clean m-HfO2(-111), Cl atom (bonded to 2 Hf of the surface) of reacted Cl2 (split into Cl (on O) and Cl (on Hf)), coverage 0.76 per nm²; r²SCAN ΔSCF on r²SCAN+rVV10 geometries (remark: its lab check passed, but had no case like this; other products may be lower); Cl 2p3/2 core-level binding energy (CLBE, from the surface's pre-adsorption vacuum level, aligned to one measured peak) 203.45 eV
a-InGaZnO4 with OH coverage of 6.9 nm⁻², Cl atom (bonded to Ga; accepting an H bond from O; one of 2 alike) of intact adsorbed GaCl3, coverage 0.86 per nm²; r²SCAN ΔSCF on r²SCAN+rVV10 geometries (remark: its lab check passed, but had no case like this; one small patch, and a learned potential made the glass; the surface is metastable, as it has a lower form; at best metastable, as a reacted form is lower); Cl 2p3/2 core-level binding energy (CLBE, from the surface's pre-adsorption vacuum level, aligned to one measured peak) 204.40 eV
(2×1)-reconstructed Si(100) surface with each dimer atom capped by one Cl, surface Cl atom (bonded to C of the adsorbate; 0.7 Å below the adsorbate-free surface's top heavy atom) beside reacted 3-hexyne (turned into C6H10Cl (with Cl from the slab, on Si)), coverage 0.85 per nm²; r²SCAN ΔSCF on r²SCAN+rVV10 geometries (remark: other products may be lower); Cl 2p3/2 core-level binding energy (CLBE, from the surface's pre-adsorption vacuum level, aligned to one measured peak) 205.03 eV
Ru(0001) with a quarter monolayer of atomic oxygen adsorbed at hcp hollows in a (2×2) arrangement, Cl atom (bonded to Al, and to Ru of the surface) of intact adsorbed AlCl3, coverage 0.99 per nm²; PBEsol ΔSCF on r²SCAN+rVV10 geometries (remark: its lab check passed, but had no case like this); Cl 2p3/2 core-level binding energy relative to EF (calibrated against one experimental peak) 198.80 eV
bare Mo(110) surface, Cl atom (in Cl4W; bonded to W, and to 3 Mo of the surface) of the adsorbed product of the step WCl5 → WCl4* + Cl*, coverage 0.89 per nm²; r²SCAN ΔSCF on r²SCAN+rVV10 geometries (remark: its lab check passed, but had no case like this; the product may have lower forms); Cl 2p3/2 core-level binding energy relative to EF (calibrated against one experimental peak) 199.51 eV
bare Cu(111) surface, Cl atom (bonded to Mo, and to 2 Cu of the surface; one of 2 alike) of intact adsorbed MoOCl4, coverage 1.14 per nm²; RPBE ΔSCF on r²SCAN+rVV10 geometries (remark: its lab check passed, but had no case like this; at best metastable, as a reacted form is lower); Cl 2p3/2 core-level binding energy relative to EF (calibrated against one experimental peak) 198.83 eV
bare amorphous Al2O3, Cl atom (bonded to Al of the surface) of reacted HfCl4 (split into Cl3Hf (on Al and O) and Cl (on Al)), coverage 0.90 per nm²; r²SCAN ΔSCF on r²SCAN+rVV10 geometries (remark: its lab check passed, but had no case like this; one small patch, and a learned potential made the glass; other products may be lower); Cl 2p3/2 core-level binding energy (CLBE, from the surface's pre-adsorption vacuum level, aligned to one measured peak) 204.25 eV
bare (0001)-oriented β-Si3N4 surface, Cl atom (in Cl3Si; bonded to Si, and to Si of the surface) of reacted SiCl4 (split into Cl3Si (on N and Si) and Cl (on Si)), coverage 0.67 per nm²; r²SCAN ΔSCF on r²SCAN+rVV10 geometries (remark: its lab check passed, but had no case like this; the surface is metastable, as it has a lower form; other products may be lower); Cl 2p3/2 core-level binding energy (CLBE, from the surface's pre-adsorption vacuum level, aligned to one measured peak) 206.66 eV
SiO2(101) (α-cristobalite, single SiOH: 4.9 nm⁻²), Cl atom (in CH4Cl2HfN; bonded to Hf; one of 2 alike) of the adsorbed product of the step O-HfCl3* + MeNH2 → O-HfCl2(NHMe)* + HCl (earlier: HfCl4 binds at O-H and loses Cl as HCl), coverage 0.61 per nm²; PBEsol ΔSCF on r²SCAN+rVV10 geometries (remark: its lab check passed, but had no case like this; the product may have lower forms); Cl 2p3/2 core-level binding energy (CLBE, from the surface's pre-adsorption vacuum level, aligned to one measured peak) 204.75 eV
bare Ir(111) surface, Cl atom (bonded to Si, and to Ir of the surface; one of 3 alike) of intact adsorbed SiCl4, coverage 0.98 per nm²; RPBE ΔSCF on r²SCAN+rVV10 geometries (remark: its lab check passed, but had no case like this; at best metastable, as a reacted form is lower); Cl 2p3/2 core-level binding energy relative to EF (calibrated against one experimental peak) 198.38 eV